Computed values

When ThNi2Ge2 in #139 (+1.5% equibiaxial strain in (001), other strain components zero) is calculated with r²SCAN, the lowest optical phonon at the zone centre (negative if imaginary) is 17.43 cm⁻¹.
When Rb4GaNbF12 in P-3m1 is calculated with PET-MAD-S 1.6 (machine-learned potential), the lowest optical phonon at the zone centre (negative if imaginary) is 46.31 cm⁻¹.
When ScBN2 in #123 is calculated with PET-OMAD-S (machine-learned potential), the lowest optical phonon at the zone centre (negative if imaginary) is -720.4 cm⁻¹.
When Sn2PbSi in #11 is calculated with MACE-MPA-0 (machine-learned potential), the lowest optical phonon at the zone centre (negative if imaginary) is 23.28 cm⁻¹.